Simulation summary

We ran rev-vdW-DF2 + harmonic transition-state theory on near-surface outward diffusion of atomic N in the Al-terminated NiAl(100) slab (least strongly bound atom of the N adlayer (4.5 nm⁻², 3 per cell), from its lowest-energy site within 2.15 Å below the surface to its lowest-energy adsorption site, other adatoms remaining on the surface) (remark: not checked against measurements; almost no barrier, so only a formal rate) and found that its log10 of the rate constant in s⁻¹ (200 °C) is 12.8, its log10 of the rate constant in s⁻¹ (300 °C) is 12.9 and its log10 of the rate constant in s⁻¹ (400 °C) is 12.9.

When inward transport of C at the Si-terminated C49-TiSi$_{2}$(021) surface (axes a < c < b, 1.2 C atoms/nm², from its most stable site on the surface to that up to 2.37 Å deep) is calculated with rev-vdW-DF2 + harmonic transition-state theory (remark: not checked against measurements; the real surface would probably be partly covered by its own adatoms), the log10 of the rate constant in s⁻¹ (200 °C) is -3.4, the log10 of the rate constant in s⁻¹ (300 °C) is -0.5 and the log10 of the rate constant in s⁻¹ (400 °C) is 1.5.

When the reaction Mg-O + NH3 → Mg-NH2 + H-O of one molecule with one Mg-O bond in amorphous phase of MgSiO$_{3}$ (attack at Mg in 6-fold O coordination, breaking a typical 2.19 Å bond to O, which has 1 Si and 3 Mg nearest neighbors and bond angles of 90°, 90° and 99° with that bond) is calculated with transition-state theory on r2SCAN+rVV10 (remark: not checked against measurements; a learned potential made the glass; other bonds change too; may be several orders of magnitude too high; the search is unsure in glasses with a metal; includes the molecule's move from another atom, where it may react more easily; leaves out any barrier to the bond's final parting; a higher saddle may lie on the way; no tunnelling or back reaction), the log10 of the rate constant in s⁻¹ (once the molecule is beside the bond, 25 °C) is -33.3.

When the reaction Ge-Se + NH3 → Ge-NH2 + H-Se of one molecule with one Ge-Se bond in amorphous phase of GeSe$_{2}$ (one representative site, d(Ge–Se) = 2.38 Å, ∠Ge–Se–Ge = 80°, attacked Ge bound to 4 Se, leaving Se to 2 Ge) is calculated with transition-state theory on r2SCAN+rVV10 (remark: not checked against measurements; a learned potential made the glass; may be several orders of magnitude too high; a higher saddle may lie on the way; no tunnelling or back reaction), the log10 of the rate constant in s⁻¹ (once the molecule is beside the bond, 25 °C) is -12.6 and the log10 of the rate per bond in s⁻¹ (in equilibrium with the gas at 1 bar, 25 °C) is -12.6.

We ran rev-vdW-DF2 + harmonic transition-state theory on out-diffusion of fluorine at the Al-terminated (001) surface of θ-CuAl$_{2}$ (fluorine at 1.4 atoms per nm², moving from its lowest energy minimum at depths of 2.15 to 5 Å to its lowest at depths up to 2.15 Å) (remark: not checked against measurements) and found that its log10 of the rate constant in s⁻¹ (200 °C) is 5.8, its log10 of the rate constant in s⁻¹ (300 °C) is 7.0 and its log10 of the rate constant in s⁻¹ (400 °C) is 7.8.

When outward oxygen transport at the (111)-oriented rhodium surface (least strongly bound atom of the O adlayer (14.2 nm⁻², 8 per cell), from its lowest-energy site within 2.15 Å below the surface to its lowest-energy adsorption site, other adatoms remaining on the surface) is calculated with rev-vdW-DF2 + harmonic transition-state theory (remark: not checked against measurements; the saddle leads to a state with a displaced host atom), the log10 of the rate constant in s⁻¹ (200 °C) is 2.0, the log10 of the rate constant in s⁻¹ (300 °C) is 4.0 and the log10 of the rate constant in s⁻¹ (400 °C) is 5.5.

We ran r2SCAN+rVV10 + harmonic transition-state theory on rescaled rev-vdW-DF2 geometries and vibrations on outward diffusion of H at the Si/Ti-terminated Ti5Si3(0001) surface (the most weakly bound atom of an adsorbed layer of 10.4 H atoms/nm² (5 per cell), with the others left on the surface, from its most stable site 2.15 to 4.3 Å deep to that up to 2.15 Å deep, no tunneling) (remark: not checked against measurements; the slab may have a lower magnetic state) and found that its log10 of the rate constant in s⁻¹ (200 °C) is 8.0, its log10 of the rate constant in s⁻¹ (300 °C) is 8.9 and its log10 of the rate constant in s⁻¹ (400 °C) is 9.5.

We ran rev-vdW-DF2 + harmonic transition-state theory on inward diffusion of S at the Nb(110) surface (1.6 S atoms/nm², from its most stable site up to 2.15 Å deep to that 2.15 to 4.3 Å deep) (remark: not checked against measurements; a host atom moved far off its site) and found that its log10 of the rate constant in s⁻¹ (200 °C) is -7.5, its log10 of the rate constant in s⁻¹ (300 °C) is -4.0 and its log10 of the rate constant in s⁻¹ (400 °C) is -1.5.

We ran BEEF-vdW + harmonic transition-state theory on rescaled rev-vdW-DF2 geometries and vibrations on outward diffusion of C at the TiN(100) surface (from the preferred subsurface site in the top 2.15 Å to the preferred adsorption site, at 1.4 C atoms per nm²) (remark: not checked against measurements; a host atom moved far off its site) and found that its log10 of the rate constant in s⁻¹ (200 °C) is 4.2, its log10 of the rate constant in s⁻¹ (300 °C) is 5.8 and its log10 of the rate constant in s⁻¹ (400 °C) is 6.9.

When outward diffusion of B at the Al-terminated Al3Ti(110) surface (1.4 B atoms/nm², from its most stable site 2.15 to 5 Å deep to that up to 2.15 Å deep) is calculated with r2SCAN+rVV10 + harmonic transition-state theory on rescaled rev-vdW-DF2 geometries and vibrations (remark: not checked against measurements), the log10 of the rate constant in s⁻¹ (200 °C) is -1.2, the log10 of the rate constant in s⁻¹ (300 °C) is 1.2 and the log10 of the rate constant in s⁻¹ (400 °C) is 3.0.

When inward migration of silicon at the stepped (321) surface of molybdenum (1.8 Si atoms/nm², from the most stable surface site to the most stable site 2.15–4.3 Å below the surface) is calculated with rev-vdW-DF2 + harmonic transition-state theory (remark: not checked against measurements; a whole plane shifted sideways, so it may depend on the slab's size; a lower route may have been missed; the saddle leads to a state with a displaced host atom), the log10 of the rate constant in s⁻¹ (200 °C) is -60.8, the log10 of the rate constant in s⁻¹ (300 °C) is -48.1 and the log10 of the rate constant in s⁻¹ (400 °C) is -39.1.

We ran RPBE + harmonic transition-state theory on rescaled rev-vdW-DF2 geometries and vibrations on near-surface outward diffusion of atomic P in the Si-terminated IrSi(011) slab (in the b < a < c setting, P surface density 1.3 atoms/nm², from the most stable site in the top 2.15 Å to the most stable adsorbed site) (remark: not checked against measurements; a host atom moved far off its site; metastable, as a structure with a displaced host atom lies over 1 eV lower; a lower route may have been missed; the saddle leads to a state with a displaced host atom) and found that its log10 of the rate constant in s⁻¹ (200 °C) is 11.3, its log10 of the rate constant in s⁻¹ (300 °C) is 11.6 and its log10 of the rate constant in s⁻¹ (400 °C) is 11.8.

We ran RPBE + harmonic transition-state theory on rescaled rev-vdW-DF2 geometries and vibrations on inward migration of N at the (111) surface of ferromagnetic Ni (nitrogen at 2.1 atoms per nm², moving from its lowest energy minimum at depths up to 2.15 Å to its lowest at depths of 2.15 to 4.3 Å) (remark: the same calculation in rev-vdW-DF2 missed its lab check) and found that its log10 of the rate constant in s⁻¹ (200 °C) is -6.7, its log10 of the rate constant in s⁻¹ (300 °C) is -3.2 and its log10 of the rate constant in s⁻¹ (400 °C) is -0.8.

When outward fluorine transport at the (100)-oriented tungsten surface (from the preferred subsurface site in the top 2.15 Å to the preferred adsorption site, at 1.2 F atoms per nm²) is calculated with r2SCAN+rVV10 + harmonic transition-state theory on rescaled rev-vdW-DF2 geometries and vibrations (remark: not checked against measurements), the log10 of the rate constant in s⁻¹ (200 °C) is 8.0, the log10 of the rate constant in s⁻¹ (300 °C) is 8.7 and the log10 of the rate constant in s⁻¹ (400 °C) is 9.1.

We ran transition-state theory on r2SCAN+rVV10 on the reaction Hf-O + NH3 → Hf-NH2 + H-O of one molecule with one Hf-O bond in amorphous phase of Hf$_{2}$Si$_{2}$O$_{5}$N$_{2}$ (one site picked for a low TS, d(Hf–O) = 2.24 Å, CN(attacked Hf) = 6 O, CN(leaving O) = 1 Si + 2 Hf, angles to the bond at O = 98°, 142°) (remark: not checked against measurements; a learned potential made the glass; other bonds change too; the search is unsure in glasses with a metal; includes the molecule's move from another atom, where it may react more easily; no tunnelling or back reaction) and found that its log10 of the rate constant in s⁻¹ (once the molecule is beside the bond, 400 °C) is 11.5 and its log10 of the rate constant in s⁻¹ (once the molecule is beside the bond, 900 °C) is 12.2.

When H migration at Cu(100) (toward the bulk) (most weakly bound H of a 10.2 atoms/nm² adlayer (6 per cell), others left on the surface, from its most stable surface site to the most stable site up to 2.15 Å deep, no tunneling) is calculated with rev-vdW-DF2 + harmonic transition-state theory (remark: not checked against measurements; metastable, as a structure with another adatom moved lies lower; a lower minimum on the outer side makes the barrier from there higher; rough, as the saddle is mainly a motion of other atoms; the saddle leads to a state with another adatom moved), the log10 of the rate constant in s⁻¹ (200 °C) is 9.2, the log10 of the rate constant in s⁻¹ (300 °C) is 9.9 and the log10 of the rate constant in s⁻¹ (400 °C) is 10.4.

We ran rev-vdW-DF2 + harmonic transition-state theory on outward diffusion of N at the Ti(0001) surface (1.9 N atoms/nm², from its most stable site 2.15 to 4.3 Å deep to that up to 2.15 Å deep) (remark: this method missed its lab check; magnetic, but relaxed without spin) and found that its log10 of the rate constant in s⁻¹ (200 °C) is -9.2, its log10 of the rate constant in s⁻¹ (300 °C) is -5.3 and its log10 of the rate constant in s⁻¹ (400 °C) is -2.6.

When the reaction Si-O + NH3 → Si-NH2 + H-O of one molecule with one Si-O bond in amorphous phase of HfSiO$_{4}$ (at one 1.59 Å bond selected for low product energy, attacked Si coordinated by 4 O, leaving O by 1 Si and 1 Hf, Si–O–Hf angle 103°) is calculated with transition-state theory on r2SCAN+rVV10 (remark: not checked against measurements; a learned potential made the glass; the search is unsure in glasses with a metal; the highest of 2 saddles; no tunnelling or back reaction), the log10 of the rate constant in s⁻¹ (once the molecule is beside the bond, 400 °C) is 6.4, the log10 of the rate per bond in s⁻¹ (in equilibrium with the gas at 1 bar, 400 °C) is 0.4, the log10 of the rate constant in s⁻¹ (once the molecule is beside the bond, 900 °C) is 9.4 and the log10 of the rate per bond in s⁻¹ (in equilibrium with the gas at 1 bar, 900 °C) is 2.6.

We ran rev-vdW-DF2 + harmonic transition-state theory on S diffusion into the Al-terminated Al$_{3}$Ta(110) surface (1.4 S atoms/nm², from the most stable surface site to the most stable site 2.15–5 Å below the surface) (remark: not checked against measurements; the saddle leads to a state with a displaced host atom) and found that its log10 of the rate constant in s⁻¹ (200 °C) is -51.3, its log10 of the rate constant in s⁻¹ (300 °C) is -40.2 and its log10 of the rate constant in s⁻¹ (400 °C) is -32.3.

When near-surface outward diffusion of atomic H in the Si-terminated Mo$_{3}$Si(110) slab (the least strongly bound of 10.3 H/nm² adsorbed atoms (7 per cell), the others staying on the surface, from its preferred site 2.15 to 4.3 Å below the surface up to its preferred site in the top 2.15 Å, without quantum tunnelling) is calculated with rev-vdW-DF2 + harmonic transition-state theory (remark: not checked against measurements), the log10 of the rate constant in s⁻¹ (200 °C) is 10.1, the log10 of the rate constant in s⁻¹ (300 °C) is 10.6 and the log10 of the rate constant in s⁻¹ (400 °C) is 11.1.

We ran BEEF-vdW + harmonic transition-state theory on rescaled rev-vdW-DF2 geometries and vibrations on H migration at Ru(10-11) (toward the bulk) (most weakly bound H of a 10.6 atoms/nm² adlayer (7 per cell), others left on the surface, from its most stable surface site to the most stable site up to 2.15 Å deep, no tunneling) (remark: not checked against measurements; the saddle leads to a state with another adatom moved) and found that its log10 of the rate constant in s⁻¹ (200 °C) is -0.8, its log10 of the rate constant in s⁻¹ (300 °C) is 1.6 and its log10 of the rate constant in s⁻¹ (400 °C) is 3.3.

When inward diffusion of S at the Si-terminated TaSi2(10-12) surface (1.0 S atoms/nm², from its most stable site on the surface to that up to 2.15 Å deep) is calculated with BEEF-vdW + harmonic transition-state theory on rescaled rev-vdW-DF2 geometries and vibrations (remark: not checked against measurements; a lower route may have been missed), the log10 of the rate constant in s⁻¹ (200 °C) is -52.8, the log10 of the rate constant in s⁻¹ (300 °C) is -41.4 and the log10 of the rate constant in s⁻¹ (400 °C) is -33.3.

When near-surface outward diffusion of atomic B in the Si-terminated NbSi$_{2}$(10-12) slab (boron at 1.0 atoms per nm², moving from its lowest energy minimum at depths of 2.15 to 4.3 Å to its lowest at depths up to 2.15 Å) is calculated with BEEF-vdW + harmonic transition-state theory on rescaled rev-vdW-DF2 geometries and vibrations (remark: not checked against measurements; the saddle leads to a state with a displaced host atom), the log10 of the rate constant in s⁻¹ (200 °C) is -1.0, the log10 of the rate constant in s⁻¹ (300 °C) is 1.5 and the log10 of the rate constant in s⁻¹ (400 °C) is 3.3.

When outward diffusion of H at the Al/Ru-terminated RuAl(110) surface (the most weakly bound atom of an adsorbed layer of 10.5 H atoms/nm² (8 per cell), with the others left on the surface, from its most stable site up to 2.15 Å deep to that on the surface, no tunneling) is calculated with RPBE + harmonic transition-state theory on rescaled rev-vdW-DF2 geometries and vibrations (remark: not checked against measurements), the log10 of the rate constant in s⁻¹ (200 °C) is 13.0, the log10 of the rate constant in s⁻¹ (300 °C) is 13.1 and the log10 of the rate constant in s⁻¹ (400 °C) is 13.1.

When inward diffusion of F at the Si-terminated PtSi(011) surface (axes b < a < c, the most weakly bound atom of an adsorbed layer of 5.1 F atoms/nm² (4 per cell), with the others left on the surface, from its most stable site up to 2.37 Å deep to that 2.37 to 4.73 Å deep) is calculated with r2SCAN+rVV10 + harmonic transition-state theory on rescaled rev-vdW-DF2 geometries and vibrations (remark: not checked against measurements), the log10 of the rate constant in s⁻¹ (200 °C) is -9.4, the log10 of the rate constant in s⁻¹ (300 °C) is -5.5 and the log10 of the rate constant in s⁻¹ (400 °C) is -2.8.

We ran BEEF-vdW + harmonic transition-state theory on rescaled rev-vdW-DF2 geometries and vibrations on N diffusing inward at the Al-terminated γ-TiAl(110) surface (indices of the four-atom cell, the most weakly bound atom of an adsorbed layer of 4.4 N atoms/nm² (3 per cell), with the others left on the surface, from its most stable site on the surface to that up to 2.15 Å deep) (remark: not checked against measurements; the shallow and deep sites lie at nearly one depth) and found that its log10 of the rate constant in s⁻¹ (200 °C) is 3.8, its log10 of the rate constant in s⁻¹ (300 °C) is 5.5 and its log10 of the rate constant in s⁻¹ (400 °C) is 6.6.

When outward migration of oxygen at the Si-terminated (112) face of tetragonal MoSi$_{2}$ (least strongly bound atom of the O adlayer (9.7 nm⁻², 8 per cell), from its lowest-energy site within 2.15 Å below the surface to its lowest-energy adsorption site, other adatoms remaining on the surface) is calculated with RPBE + harmonic transition-state theory on rescaled rev-vdW-DF2 geometries and vibrations (remark: not checked against measurements; the layer reconstructs the surface, and other reconstructions may be lower; a whole plane shifted sideways, so it may depend on the slab's size; metastable, as a structure with a displaced host atom lies over 1 eV lower), the log10 of the rate constant in s⁻¹ (200 °C) is 9.9, the log10 of the rate constant in s⁻¹ (300 °C) is 10.4 and the log10 of the rate constant in s⁻¹ (400 °C) is 10.8.

We ran r2SCAN+rVV10 + harmonic transition-state theory on rescaled rev-vdW-DF2 geometries and vibrations on H diffusion from a deeper to a shallower site at Ni/Si-terminated NiSi(010) (axes b < a < c, the most weakly bound atom of an adsorbed layer of 10.4 H atoms/nm² (6 per cell), with the others left on the surface, from its most stable site up to 2.15 Å deep to that on the surface, no tunneling) (remark: not checked against measurements) and found that its log10 of the rate constant in s⁻¹ (200 °C) is 10.4, its log10 of the rate constant in s⁻¹ (300 °C) is 10.9 and its log10 of the rate constant in s⁻¹ (400 °C) is 11.2.

When the reaction Si-CH3 + H2S → Si-SH + CH4 of one molecule with one Si-CH3 bond in Si$_{27}$C$_{18}$O$_{45}$H$_{54}$ model of porous organosilicate glass (SiCOH) with two methyls for every three silicon atoms (1.84 Å bond selected for a low-energy activated complex, first shell of 3 O and 1 C for the attacked Si, 3 H and 1 Si for the leaving C, Si–C–neighbor angles 111°, 111°, 112°) is calculated with transition-state theory on r2SCAN+rVV10 (remark: not checked against measurements; the glass is a bond-switching model; may be several orders of magnitude too high; no tunnelling or back reaction), the log10 of the rate constant in s⁻¹ (once the molecule is beside the bond, 25 °C) is -28.5 and the log10 of the rate per bond in s⁻¹ (in equilibrium with the gas at 1 bar, 25 °C) is -30.2.

We ran r2SCAN+rVV10 + harmonic transition-state theory on rescaled rev-vdW-DF2 geometries and vibrations on F diffusion into the Si-terminated ZrSi$_{2}$(021) surface (axes c < a < b, the most weakly bound atom of an adsorbed layer of 9.8 F atoms/nm² (6 per cell), with the others left on the surface, from its most stable site up to 2.58 Å deep to that 2.58 to 5.16 Å deep) (remark: not checked against measurements; metastable, as a structure with a displaced host atom lies lower; the saddle leads to a state with another adatom moved) and found that its log10 of the rate constant in s⁻¹ (200 °C) is 4.4, its log10 of the rate constant in s⁻¹ (300 °C) is 5.9 and its log10 of the rate constant in s⁻¹ (400 °C) is 7.0.

When the reaction Si-O + NH3 → Si-NH2 + H-O of one molecule with one Si-O bond in amorphous phase of TiSi$_{2}$O$_{6}$ (one representative site, d(Si–O) = 1.61 Å, ∠Si–O–Si = 134°, attacked Si bound to 4 O, leaving O to 2 Si) is calculated with transition-state theory on r2SCAN+rVV10 (remark: not checked against measurements; a learned potential made the glass; other bonds change too; may be several orders of magnitude too high; the search is unsure in glasses with a metal; includes the molecule's move from another atom, where it may react more easily; the attacked bond doesn't fully break; no tunnelling or back reaction), the log10 of the rate constant in s⁻¹ (once the molecule is beside the bond, 25 °C) is -32.6.

When O migration at Pd(111) (toward the bulk) (5.0 at./nm² of adsorbed O (3 per simulation cell), weakest-bound atom migrating from the shallower (≤ 2.15 Å) to the deeper (2.15–4.3 Å) subsurface region, most stable site in each, others as surface spectators) is calculated with r2SCAN+rVV10 + harmonic transition-state theory on rescaled rev-vdW-DF2 geometries and vibrations (remark: not checked against measurements), the log10 of the rate constant in s⁻¹ (200 °C) is -5.9, the log10 of the rate constant in s⁻¹ (300 °C) is -2.6 and the log10 of the rate constant in s⁻¹ (400 °C) is -0.3.